CeB6 [Pm-3m, cubic]; PBEsol; DOS within ~0.2 eV of E_F: 0.811 states/eV per atom; degree of spin polarisation around E_F: 56.10 %; largest atomic spin magnetic moment: 0.487 μ_B; vs lab value: ordered moment = 0.7 μB (CaB6 type, for Ce, 1.3 K)
RuCoSi4 [R-3m, rhombohedral], at 7.5 GPa; PBEsol; DOS within ~0.2 eV of E_F: 0.340 states/eV per atom
ScSbSe2Te [R3m, rhombohedral]; HSE03; calculated minimum direct energy gap: 1.375 eV
W2Se3Te [P-6m2, hexagonal], P3m1 order with 9% unlike pairs; PBE+D3(BJ); mass density: 9.696 g cm⁻³; average nearest-neighbor distance: 2.585 Å; unit-cell parameter a: 3.332 Å; lattice constant c: 26.08 Å
Ga3AlP4 [Cm, monoclinic]; MS2 (remark: doubtful); effective mass of electrons: 0.24 m0
Ba2LaTaO6 [R-3, rhombohedral], +3% biaxial strain in the (0001) plane; r²SCAN; effective mass of electrons: 0.75 m0
Au3Cd2 [C2/m, monoclinic], -1% uniaxial strain along [010]; PBEsol; maximum distance from Cd to its first-shell neighbors: 3.024 Å; mean ε_trans: 0.519 %
Mn2CoSn [F-43m]; r2SCAN+rVV10; calculated bandgap energy: 0.00 eV
KAgBr2 [P-3m1, trigonal]; LDA; ΔE_f: -1.27 eV/atom
LaVO3 [R-3c]; PBEsol; calculated bandgap energy: 0.00 eV; vs lab value: LaVO3 (perovskite, Pnma): optical gap = 1.0 eV (approximate value)
CdGe2SiTe5 [P3m1, trigonal], -2.4% biaxial strain in the (0001) plane; rev-vdW-DF2; mean atomic volume: 26.9 Å3/atom
ZrSeTe, 2D form; PBEsol (remark: doubtful); EA: 5.21 eV